Crystal & Space group & Case & Method & Remark & Result \\
\hline
a free-standing (101) film of 6 cation layers cut from tetragonal (P42/nmc) ZrO2 & - & indexed on a 3.6 × 3.6 × 5.2 Å cell, with 2 H2O taken up on each face, doped with 2 Y for Zr and 1 O vacancy per 45 Å² cell, dopants in the second cation layer & one-shot HSE06 on r2SCAN+rVV10 orbitals and geometries & the same calculation in r2SCAN+rVV10 missed its lab check; includes a lasting rearrangement of the host & energy change on moving Y from the middle of the film to this layer (negative if favorable) -0.263 eV per Y \\
reaction tmm* → CH2CCH2* + CH2* on Hf/N-terminated HfN(100) & - & tmm: trimethylenemethane & optB88-vdW//rev-vdW-DF2 & not checked against measurements & reaction energy at infinite separation of the adsorbed species 1.34 eV \\
non-crystalline In–Ga–Zn oxide with [In]:[Ga]:[Zn] = 1:3:2 & - & Ga atom (bonded to 4 O; 3.66 Å from the defect) at an O vacancy (charge 0; the missing O was bonded to 3 Ga; nearest metals Ga at 1.6 Å, Ga at 2.5 Å, Zn at 2.6 Å, Ga at 2.6 Å and Ga at 3.3 Å) & LAK on r2SCAN geometries & such values missed their lab check; a learned potential made the glass & nuclear quadrupole coupling constant C_Q of ⁷¹Ga 9.2 MHz \\
Ta(N(CH$_3$)$_2$)5 + H → Ta(CH$_3$NCH$_2$)(N(CH$_3$)$_2$)4 + H$_2$ in the gas phase & - & - & PW6B95-D3(BJ)//ωB97X-D3(BJ) & the same calculation in ωB97M-V missed its lab check on transition metals' reaction enthalpies & ΔH$_{rxn}$ at 298 K -74.9 kJ/mol \\
metathesis reaction GeH$_2$Cl$_2$ + AlH$_3$ → GeH$_3$Cl + AlH$_2$Cl in the gas phase & - & - & ωB97M-V//ωB97X-D3(BJ) & not checked against measurements & ΔH$_{rxn}$ at 298 K -93.8 kJ/mol; Gibbs free energy change for the reaction at 100 °C and 1 bar -97.2 kJ/mol; Gibbs free energy change for the reaction at 200 °C and 1 bar -98.1 kJ/mol; Gibbs free energy change for the reaction at 300 °C and 1 bar -98.9 kJ/mol; Gibbs free energy change for the reaction at 400 °C and 1 bar -99.8 kJ/mol \\
a-InGaO (In:Ga = 2:1) & - & Ga atom (bonded to 4 O at 1.84 to 1.89 Å), defect-free quenched configuration #3 & LAK on r2SCAN geometries & such values missed their lab check; a learned potential made the glass & nuclear quadrupole coupling constant C_Q of ⁷¹Ga -10.1 MHz \\
Zr/Ta(110) (single adatom) & - & - & r2SCAN+rVV10 & - & nearest-neighbour distance to Ta at the preferred adsorption site 2.71 Å; height h at the preferred adsorption site, above the top atom of the clean surface 2.05 Å; net Bader charge at the lowest-energy adsorption site 0.51 e; magnitude of the adatom's Hirshfeld magnetic moment (spin only) at the lowest-energy site 0.00 μB \\
Pd$_2$Al$_3$ & P$\bar{3}$m1 & unsupported 1.03-nm-thick nanosheet with (0001) faces, made, 10 atomic planes, Al termination top and bottom, bulk-truncated d$_{12}$(Al–Pd) = 1.02 Å, 300 K, I ∥ [1$\bar{1}$00] & RPBE on rescaled r2SCAN geometries & not checked against measurements & Sharvin conductance per unit width with E$_F$ shifted by -0.2 eV 8.33 G₀/nm; Sharvin conductance per unit width with E$_F$ shifted by -0.1 eV 7.14 G₀/nm; Sharvin conductance per unit width with E$_F$ shifted by +0.1 eV 7.04 G₀/nm; Sharvin conductance per unit width with E$_F$ shifted by +0.2 eV 7.05 G₀/nm \\